Simulation summary

compound  symmetry  case  theory  surface energy γ [J/m²]
TiSn<sub>4</sub>O<sub>10</sub>  P-1  (-112) facet, outermost layer 5 O, subsurface Ti<sub>2</sub>Sn<sub>8</sub>O<sub>10</sub>  DFT-r2SCAN  1.29
SrCaZnSb<sub>2</sub>  Cmc2<sub>1</sub>  (010) facet, outermost layer Sr, subsurface Sb  r2SCAN+rVV10  0.80
columbite-type NiV<sub>2</sub>O<sub>6</sub>  -  (110) facet, outermost layer VO, subsurface O  r2SCAN+U  0.91
LaScPt<sub>2</sub>Si<sub>2</sub>  P-3m1  (10-12) facet, outermost layer Si, subsurface Pt  DFT-r2SCAN  1.26
Ba<sub>2</sub>Ca<sub>3</sub>Mg<sub>2</sub>  Cmmm  (110) facet, outermost layer Ca, subsurface Ba  DFT-r2SCAN  0.53
Sr2SiO3Cl2  I4/m  (101) surface, ending in half a plane of Cl over Sr, OCl, Sr, Cl, O, half a plane of Cl and SrSi  DFT-r2SCAN  0.60
BaSb<sub>2</sub>O<sub>6</sub>  P-31m  (10-10) facet, outermost layer half a layer of BaO<sub>2</sub>, subsurface Sb  DFT-r2SCAN  1.14
SrMnCuGe<sub>2</sub>  I-4m2  (001) facet, outermost layer half a layer of Sr, subsurface Ge  DFT-r2SCAN  1.06
Sc<sub>3</sub>Sb<sub>2</sub>Se  Immm  (011) facet, outermost layer half a layer of Se, subsurface Sc  DFT-r2SCAN  0.85
Rh<sub>2</sub>TiAl  I4/mmm  (101) facet, outermost layer half a layer of Ti, subsurface Rh  DFT-r2SCAN  2.53
Er<sub>5</sub>Ge<sub>3</sub>C  P6<sub>3</sub>/mcm  (10-11) facet, outermost layer half a layer of C, subsurface Er  DFT-r2SCAN  1.23
ZrTi<sub>2</sub>C<sub>2</sub>  R-3m  (01-12) facet, outermost layer Ti, subsurface C  DFT-r2SCAN  2.33
BaZnGeSe4  Ama2  (100) surface, ending in half a plane of Ba over Se  r2SCAN+rVV10  0.56
La<sub>2</sub>MgNi<sub>2</sub>  P4/mbm  (110) facet, outermost layer half a layer of Mg, subsurface La  DFT-r2SCAN  0.99
NdIrIn<sub>2</sub>  Cmcm  (100) facet, outermost layer NdIrIn<sub>2</sub>, subsurface NdIrIn<sub>2</sub>  DFT-r2SCAN  1.24
Sr<sub>2</sub>PO<sub>3</sub>N  Pnma  (010) facet, outermost layer O, subsurface Sr<sub>2</sub>PON  DFT-r2SCAN  0.94
CoPd<sub>5</sub>  Cmmm  (131) facet, outermost layer CoPd<sub>5</sub>, subsurface CoPd<sub>5</sub>  DFT-r2SCAN  1.55
LaNiSb  P6<sub>3</sub>/mmc  (10-12) facet, outermost layer NiSb, subsurface 2 La  DFT-r2SCAN  0.88
Cs3SbO3  P213  (100) surface, ending in O over Cs, SbO and O  r2SCAN+rVV10  0.48
Ca<sub>6</sub>Cu<sub>2</sub>Sn<sub>7</sub>  C2/m  (201) facet, outermost layer half a layer of Sn, subsurface Ca  DFT-r2SCAN  0.49
SrSc<sub>2</sub>Se<sub>4</sub>  Pnma  (100) facet, outermost layer Sr, subsurface Se  r2SCAN+rVV10  0.71
C15 ZrFe<sub>2</sub>  -  (110) facet, outermost layer half a layer of Fe, subsurface ZrFe  DFT-r2SCAN  2.51
SrP<sub>3</sub>  C2/m  (20-3) facet, outermost layer SrP<sub>5</sub>, subsurface SrP  DFT-r2SCAN  0.77
Cu<sub>2</sub>GaAlTe<sub>4</sub>  I-42m  (001) facet, outermost layer half a layer of Cu, subsurface 2 Te  r2SCAN+rVV10  0.49
trigonal LuH<sub>3</sub>  -  (10-11) facet, outermost layer 2 H, subsurface H, Lu, LuH<sub>3</sub>, Lu, 2 H, H, H, 2 H, Lu and LuH<sub>2</sub>  DFT-r2SCAN  1.16
Tc2P3  C2/m  (001) surface, ending in TcP over P  DFT-r2SCAN  1.53
NdPt<sub>2</sub>B  P6<sub>2</sub>22  (10-10) facet, outermost layer half a layer of NdB, subsurface 2 Pt  DFT-r2SCAN  1.73
SrHfPt  P4/nmm  (103) facet, outermost layer Sr, subsurface Pt (out of HfPt), Hf (out of HfPt) and Sr  DFT-r2SCAN  0.92
Cr<sub>2</sub>N  P-31m  (10-10) facet, outermost layer Cr<sub>2</sub>N, subsurface Cr<sub>2</sub>N and Cr<sub>2</sub>N  DFT-r2SCAN  2.25
C<sub>6</sub>H<sub>12</sub>Cl<sub>2</sub>GeSe<sub>2</sub>  Cmc2<sub>1</sub>  (010) facet, outermost layer H, subsurface GeCSe<sub>2</sub>  r2SCAN+rVV10  0.12
HgSnSe  Cmme  (110) facet, outermost layer half a layer of SnSe, subsurface Hg  r2SCAN+rVV10  0.44
Y<sub>5</sub>PtBi<sub>2</sub>  Pnma  (001) facet, outermost layer 2 Y, subsurface Y  r2SCAN+rVV10  1.01